{"compound": "copper germanide (Cu3Ge)", "space_group": "P-6m2, no. 187", "system": "In replacing Ge (InGe), 1 in 9", "method": "DFT (LDA)", "density of states within about 0.4 eV of the Fermi level [states/eV per atom]": 0.324}
{"compound": "Ta2NbN3 (10-10)", "space_group": "P-62m, no. 189", "system": "18.0 Å film", "method": "DFT-PBEsol", "density of states within about 0.2 eV of the Fermi level [states/eV per atom]": 0.307}
{"compound": "Al5P3As2", "system": "(100)-oriented film, about 8 Å thick ({110} on the underlying cubic axes)", "method": "hybrid DFT (HSE06)", "electron affinity [eV]": 4.0}
{"compound": "delta-gallium selenide", "system": "neutral vacant Ga site (VGa) (site 3 of 4), 48-atom cell", "method": "PBE+D3(BJ)", "remark": "doubtful", "net spin moment of the cell [μB]": 0.106, "largest spin moment on one atom [μB]": 0.005}
{"compound": "TiWSi4", "space_group": "F222", "method": "DFT-PBE", "computed band gap [eV]": 0.0}
{"compound": "GaAl4P3As2", "space_group": "R3m, no. 160", "method": "DFT-PBEsol", "hole mass (harmonic mean over directions) [m_e]": 0.264, "shear modulus (Hill average) [GPa]": 44.09, "Young's modulus (Hill average) [GPa]": 111.8, "elastic constant C11 [GPa]": 148.3, "elastic constant C12 [GPa]": 51.64}
{"compound": "Bi4SSe3Te2", "space_group": "C2/m, no. 12", "system": "atomically thin sheet, 2 layers", "method": "PBE0@PBE", "computed smallest direct gap [eV]": 1.252}
{"compound": "ScIn3AlN5", "space_group": "R3m, no. 160", "system": "neutral vacant N site (VN) (site 1 of 5), 30-atom cell", "method": "DFT (r2SCAN)", "mean outward shift of the defect site's first shell of neighbours [Å]": 0.021, "largest shift of a host atom [Å]": 0.044}
{"compound": "β-zirconium monosilicide", "system": "neutral interstitial H (H_i), 24-atom cell, Si-rich", "method": "PET-OMat-S (machine-learned potential)", "defect formation energy [eV]": 0.1}
{"compound": "cesium triiodide (CsI3)", "space_group": "Pnma, no. 62", "system": "(010) surface plane, 13.6 Å film", "method": "DFT-PBEsol", "surface energy [J/m²]": 0.1}
{"compound": "In5AlN6", "space_group": "P3m1, no. 156", "system": "neutral Al on the In site (AlIn) (site 2 of 5), 36-atom cell, from the pure elements", "method": "DFT-PBE", "defect formation energy [eV]": -2.8}
{"compound": "hexagonal GaTe", "space_group": "P63/mmc", "system": "sheet, 1 layer", "method": "PBE+D4", "ionization potential [eV]": 5.3, "lab value": "GaTe (C2/m): ionisation energy = 4.95 eV"}
{"compound": "CoFe (010)", "space_group": "Cmmm, no. 65", "system": "11.9 Å film", "method": "DFT-PBEsol", "net moment [μB per atom]": 2.2}
{"compound": "ZrTiN2 (11-20)", "space_group": "R-3m, no. 166", "system": "6.2 Å film", "method": "DFT-PBEsol", "work function [eV]": 3.0}
{"compound": "AlIn5As6 (010)", "space_group": "Cm, no. 8", "system": "12.7 Å film", "method": "RPBE", "remark": "doubtful: it includes the strain energy of another functional's geometry", "surface energy [J/m²]": 0.4}
{"compound": "Bi2InSbTe6", "system": "neutral Te vacancy (next to 2 Bi and 1 In) in a sheet, 20-atom cell", "method": "DFT (r2SCAN)", "remark": "doubtful", "ionization potential [eV]": 5.1}